DFT results

At the r2SCAN+rVV10 level, a Ga dangling bond (two As and one O neighbours) near the interface of Al2O3 on Ga-terminated GaAs(001) (0.5 Å into the GaAs from interface 2, the lower cation-terminated (001) face of GaAs against Al2O3, total charge 0, reaction: Ga• + HCl → Ga-Cl + H) (remark: one path at one site in one model; an end point may not be fully relaxed; may include a change elsewhere in the stack; not checked against measurements) shows an E(separated products) − E(separated reactants) of 0.52 eV.

At the HSE06 hybrid DFT level, a S substitutional on As in Al2SbAs (P-4m2) (alloy with ordered site occupancies) (remark: a further charge may be stable; this method missed its lab check) shows an upper limit of the stable charge-state range of 1 e and a lower end of the stable charge-state range of 0.00 e.